InNbHf₂C in P4/mmm by DFT (r2SCAN) -> formation energy -0.47 eV/atom